formula & space group & theory & result \\
\hline
BaBiTaO6 & P-31c & r2SCAN & electron density of states mass 0.96 m_e; effective density of conduction states at 300 K 2.4e+19 per cm³; distance to the next conduction band 0.00 eV; hole mass 9.9 m_e; hole density of states mass 15 m_e; effective density of valence states at 300 K 1.5e+21 per cm³ \\
CeBa₂S₄ & Pbam, no. 55 & r²SCAN+rVV10 & electron density of states mass 37 m_e; effective density of conduction states at 300 K 5.5e+21 per cm³; distance to the next conduction band 0.00 eV; hole mass 3.1 m_e; hole density of states mass 4.0 m_e; effective density of valence states at 300 K 2e+20 per cm³ \\
TcLi₂F₆ & P4₂/mnm, no. 136 & r2SCAN & electron density of states mass 43 m_e; effective density of conduction states at 300 K 7e+21 per cm³; distance to the next conduction band of its spin 0.00 eV; hole mass 9.0 m_e; hole density of states mass 8.5 m_e; effective density of valence states at 300 K 6.2e+20 per cm³ \\
PaCs₂F₇ & C2/c, no. 15 & r2SCAN & electron density of states mass 30 m_e; effective density of conduction states at 300 K 4.1e+21 per cm³; distance to the next conduction band 0.00 eV; hole mass 6.1 m_e; hole density of states mass 5.4 m_e; effective density of valence states at 300 K 3.2e+20 per cm³ \\
LaS₂H & P2₁/m, no. 11 & r2SCAN & electron density of states mass 2.8 m_e; effective density of conduction states at 300 K 1.2e+20 per cm³; distance to the next conduction band 0.49 eV; hole mass 0.85 m_e; hole density of states mass 1.8 m_e; effective density of valence states at 300 K 6e+19 per cm³ \\
cadmium osmate & Fd3̄m, no. 227 & r2SCAN & electron density of states mass 0.74 m_e; effective density of conduction states at 300 K 1.6e+19 per cm³; distance to the next conduction band of its spin 0.11 eV; hole mass 1.6 m_e; hole density of states mass 1.6 m_e; effective density of valence states at 300 K 5.2e+19 per cm³ \\
rubidium germanium iodide & P2₁2₁2₁, no. 19 & r²SCAN+rVV10 & electron density of states mass 1.6 m_e; effective density of conduction states at 300 K 5.3e+19 per cm³; distance to the next conduction band 0.00 eV; hole mass 1.1 m_e; hole density of states mass 1.6 m_e; effective density of valence states at 300 K 5.1e+19 per cm³ \\
C₈H₃Cl₂FN₂ & P2₁/c, no. 14 & r²SCAN+rVV10 & electron density of states mass 14 m_e; effective density of conduction states at 300 K 1.4e+21 per cm³; distance to the next conduction band 0.00 eV; hole mass 3.1 m_e; hole density of states mass 5.3 m_e; effective density of valence states at 300 K 3.1e+20 per cm³ \\
lead metagermanate & R3̄, no. 148 & r2SCAN & electron density of states mass 0.95 m_e; effective density of conduction states at 300 K 2.3e+19 per cm³; distance to the next conduction band 0.62 eV; hole mass 2.8 m_e; hole density of states mass 3.5 m_e; effective density of valence states at 300 K 1.6e+20 per cm³ \\
Re₂Mo₂NiS₈ & Imm2, no. 44 & r2SCAN & electron density of states mass 4.4 m_e; effective density of conduction states at 300 K 2.3e+20 per cm³; distance to the next conduction band of its spin 0.00 eV; hole mass 3.6 m_e; hole density of states mass 5.0 m_e; effective density of valence states at 300 K 2.8e+20 per cm³ \\
FrGa(SeO4)2 & C2/m & r2SCAN & electron density of states mass 0.55 m_e; effective density of conduction states at 300 K 1e+19 per cm³; distance to the next conduction band 1.33 eV; hole mass 4.1 m_e; hole density of states mass 6.5 m_e; effective density of valence states at 300 K 4.1e+20 per cm³ \\
UPa₃Cs₄S₁₂ & Im3̄m, no. 229 & r²SCAN+rVV10 & electron density of states mass 7.4 m_e; effective density of conduction states at 300 K 5e+20 per cm³; distance to the next conduction band of its spin 0.00 eV; hole mass 0.66 m_e; hole density of states mass 3.2 m_e; effective density of valence states at 300 K 1.4e+20 per cm³ \\